DFT results

r2SCAN+rVV10 gives the intermetallic Ti6Ni7 (10-11) surface (R-3m, rhombohedral) (thickness t = 4.0 Å) a near-Fermi-level density of states (DOS, window half-width ≈ 0.2 eV) of 1.350 states/eV per atom.

DSH gives a substitutional calcium impurity at the barium site in barium lanthanum tantalum oxide Ba2LaTaO6 (R-3, rhombohedral) (1 of 8 replaced) a calculated largest eigenvalue gap in the neighborhood of the Fermi level of 6.290 eV and a calculated HOMO-LUMO energy gap ΔEHL of 6.290 eV.

GGA-PBEsol gives Li4V4Os4Sn3Pb (P-43m, cubic) an atomic volume of 14.7 Å³ per atom.

HISS gives the (110) surface of CdZnS2 (Pna21) (10.3 Å film) a calculated energy gap of 3.13 eV.

r²SCAN predicts that the (010) face of magnesium yttrium telluride MgY2Te4 (C2/m, monoclinic) (thickness t = 6.4 Å) has an ionization energy of 5.32 eV.

HISS predicts that a neutral vacant titanium site in intermetallic TiW6 (R-3m, rhombohedral) (supercell of 28 atoms) has a near-Fermi-level density of states (DOS, window half-width ≈ 0.4 eV) of 0.425 states/eV per atom.

GGA-PBEsol gives a substitutional titanium impurity at the aluminum site (site 9 of 9) in ordered In0.1Al0.9Sb (P1, triclinic) (1 of 18 replaced) a calculated HOMO-LUMO energy gap ΔEHL of 0.000 eV.

EAM (force field) gives intermetallic PtNi2Cu4 (R3m, rhombohedral) a bulk modulus B of 140 GPa.

HSE predicts that Sr4Pd6Zn2Al7Ga (I-42m, tetragonal) has an atomic volume of 20.4 Å³ per atom.

r²SCAN gives the Ga6P2As3Sb (010) surface (Cm, monoclinic) (thickness t = 17.9 Å) a calculated Eg (direct) of 1.200 eV.

HSE gives Nb substituting for Ta in TaNi3 (P63/mmc) (1 in 6) a near-Fermi-level density of states (DOS, window half-width ≈ 0.4 eV) of 0.316 states/eV per atom.

GGA-PBEsol gives intermetallic Co2PdNi3 (C2/m, monoclinic) a polycrystalline longitudinal sound velocity of 6.026 km/s, a polycrystalline shear wave velocity of 3.197 km/s and a Debye temperature from elastic wave velocities of 475.6 K.

rev-vdW-DF2 predicts that a substitutional tin impurity at the lead site in intermetallic La2Pd2Pb (P4/mbm, tetragonal) (1 of 6 replaced) has a near-Fermi-level density of states (DOS, window half-width ≈ 0.4 eV) of 0.611 states/eV per atom.

HSE predicts that the Cd4HgSeTe4 (010) surface (Cm, monoclinic) (thickness t = 9.1 Å) has a specific surface energy of 0.20 J m-2.

In experiments on Ge (Fd-3m), the shear modulus is 52 GPa (300 K). In experiments on Ge (cubic, Fd-3m), the Young's modulus is 130.3 GPa (298 K). Tersoff (force field) gives ST12 Ge a Hill-averaged shear modulus GH of 22.03 GPa, a modulus of elasticity (Hill average) of 54.14 GPa, a second-order elastic constant C11 of 87.89 GPa, a second-order elastic constant C12 of 36.90 GPa, a second-order elastic constant C13 of 16.67 GPa and a second-order elastic constant C33 of 31.52 GPa.

PBEsol+SOC predicts that a substitutional gallium impurity at the nickel site (site 2 of 5) in intermetallic Fe4Co2PtNi9 (Pmmm, orthorhombic) (x_Ga = 11.1%) has a near-Fermi-level density of states (DOS, window half-width ≈ 0.4 eV) of 0.950 states/eV per atom, a total spin moment per cell of 19 Bohr magnetons, a maximum site-projected spin moment of 2.885 Bohr magnetons and a largest single-atom μ_orb (magnitude) of 0.073 Bohr magnetons.

r2SCAN+D3(BJ)-ATM predicts that the Sc6TeO12 (11-20) surface (R-3, rhombohedral) (thickness t = 9.2 Å) has a specific surface energy of 1.61 J m-2.

r²SCAN gives the Cu2HgSiS2Se2 (110) surface (Fmm2, orthorhombic) (thickness t = 5.6 Å) a mean nearest-neighbor separation of 2.234 angstrom, a vertical distance between the film's topmost and bottommost nuclei of 6.378 angstrom and a smallest interatomic separation of 2.057 angstrom.

GGA-PBEsol predicts that the intermetallic LaPtInGa2 (100) surface (P4/nmm, tetragonal) (thickness t = 8.8 Å) has a near-Fermi-level density of states (DOS, window half-width ≈ 0.2 eV) of 0.609 states/eV per atom.

HSE predicts that a neutral K vacancy in KNaS (P4/nmm) (24-atom cell, from the pure elements) (remark: doubtful: it includes the strain energy of another functional's geometry) has a defect formation enthalpy ΔHf of 3.44 eV.

HSE predicts that the sodium lead sulfide Na2Pb2S3 (C2/m, monoclinic) has a Hill-averaged shear modulus GH of 14.31 GPa, a modulus of elasticity (Hill average) of 36.00 GPa, a Hill-averaged Poisson ratio of 0.258, a polycrystalline longitudinal sound velocity of 3.099 km/s, a polycrystalline shear wave velocity of 1.771 km/s and a Debye temperature from elastic wave velocities of 190.8 K.

LAK predicts that the (110) face of perite (PbBiO2Cl) (thickness t = 5.1 Å) has a CBM depth below vacuum of 2.15 eV.

r²SCAN gives a neutral Ta-on-V antisite in TaVFe4 (F-43m) (24-atom cell, from the pure elements) a defect formation enthalpy ΔHf of -0.51 eV.

r²SCAN gives Zr substituting for Nb (site 2 of 4) in TiTaNb6 (Amm2) (1 in 24) a length of lattice vector a of 4.632 angstrom, a lattice parameter b of 6.643 angstrom, a lattice parameter c of 9.377 angstrom, a doped-site bond distance d_avg, averaged over the 8 nearest neighbours of 2.925 angstrom and a volume change per atom of 0.746 %.

vdW-DF-cx gives a substitutional iron impurity at the titanium site in α2-Ti3Al (1 of 18 replaced) (remark: doubtful: it includes the strain energy of another functional's geometry) an energy of substitution of 0.64 eV.

MS-PBEl predicts that the (110) surface of HfTiFeIr (F-43m) (4.4 Å film) (remark: doubtful) has a total magnetic moment per atom of 0.20 μ_B/atom.

HSE predicts that the (001) surface of AgBO2 (C2/c) (11.4 Å film) has a mean nearest-neighbor separation of 1.602 angstrom, a vertical distance between the film's topmost and bottommost nuclei of 10.68 angstrom and a smallest interatomic separation of 1.289 angstrom.

HSE12s gives the intermetallic CoPdNi2 (110) surface (P4/mmm, tetragonal) (thickness t = 7.3 Å) a calculated energy gap of 0.00 eV.

HSE gives a neutral vacant nitrogen site (site 1 of 4) in titanium niobium nitride Ti4Nb3N7 (C2/m, monoclinic) (supercell of 42 atoms) a near-Fermi-level density of states (DOS, window half-width ≈ 0.4 eV) of 0.320 states/eV per atom.

r²SCAN gives intermetallic MgZr (P4/nmm, tetragonal) a near-Fermi-level density of states (DOS, window half-width ≈ 0.2 eV) of 0.692 states/eV per atom and an average vF of 3.777 10⁵ m/s.

r²SCAN predicts that a substitutional sulfur impurity at the phosphorus site in Cd2GeSiP4 (I-4, tetragonal) (1 of 20 replaced) has a length of lattice vector a of 5.729 angstrom, a lattice parameter c of 10.73 angstrom, a doped-site bond distance d_avg, averaged over the 4 nearest neighbours of 2.530 angstrom and a volume change per atom of 0.799 %.

r2SCAN+SOC gives Sr substituting for La (next to 4 Al and 4 Mg) in MgLa3Al2 (P-3m1) (1 in 18) an energy of substitution of 0.51 eV.